First-principles data

the (210) magnesium oxide surface (space group Fm-3m, cubic) (slab thickness 15.9 Å, stepped cleavage surface, lateral cell dimensions 4.20 × 9.38 Å, O at depth 0.92 Å from the uppermost atom) was studied in r²SCAN, where its partial charge from Bader analysis equals -1.67 e and its closest O-Mg contact equals 1.986 Å.

Within r²SCAN, the (10-11) lithium niobate surface (space group R3c, rhombohedral) (LiNbO₃-structured slab, 16.9 Å thick, cut with steps, 5.50 by 9.11 Å periodic cell, inter-axis angle 94°, on one of the two faces, the topmost Li atom) (remark: may depend on the slab's thickness; the slab may have begun to change phase, so it may depend on the thickness) is found to have a partial charge from Bader analysis of 0.92 e and a closest Li-O contact of 1.891 Å.

the (10-10) Al₃Ni₂ surface (space group P-3m1, trigonal) (D513 structure, 17.3 Å slab, cut between atomic planes 1.16 Å apart, with Al outermost on one side and Ni and Al on the other, reconstructed in a cell of 6.30 × 6.30 Å at 101°, on the side cut with Ni and Al outermost, for the Ni atom 0.08 Å below the outermost atom) was studied in r²SCAN, where its partial charge from Bader analysis equals -2.15 e and its closest Ni-Al contact equals 2.303 Å.

Within r²SCAN, the (111) titanium dioxide surface (space group P4₂/mnm, tetragonal) (rutile-type structure, 15.3 Å slab, with a stepped cut in a cell of 5.46 × 10.69 Å at 102°, for the outermost O atom) (remark: may depend on the slab's thickness; the clean faces are a reconstruction, which may need heat to form) is found to have a partial charge from Bader analysis of -1.04 e and a closest O-Ti contact of 1.804 Å.

The (110) surface of Pt2Si (space group I4/mmm) (16.7 Å slab, with a stepped cut in a cell of 5.58 × 5.96 Å, for the Pt atom 1.03 Å below the outermost atom) was studied in r²SCAN, where its partial charge from Bader analysis equals -0.84 e and its closest Pt-Si contact equals 2.331 Å.

Within r²SCAN, the (211) strontium oxide surface (space group Fm-3m, cubic) (slab thickness 15.8 Å, stepped cleavage surface, lateral cell dimensions 7.30 × 8.94 Å, Sr at depth 1.08 Å from the uppermost atom) (remark: may depend on the slab's thickness) is found to have a partial charge from Bader analysis of 1.48 e and a closest Sr-O contact of 2.284 Å.

Within r²SCAN+rVV10, the (001) surface of P (space group Cmce) (black-phosphorus-type structure, axes a < c < b, 17.9 Å slab, with a stepped cut in a cell of 3.30 × 10.68 Å, for the P atom 1.02 Å below the outermost atom) is found to have a partial charge from Bader analysis of -0.02 e and a closest P–P separation of 2.253 Å.

The (110) surface of BaZrO3 (space group Pm-3m) (cubic perovskite structure, 17.8 Å slab, with a stepped cut in a cell of 5.95 × 8.41 Å, for the O atom 1.09 Å below the outermost atom) was studied in r²SCAN, where its partial charge from Bader analysis equals -1.41 e and its closest O-Zr contact equals 2.115 Å.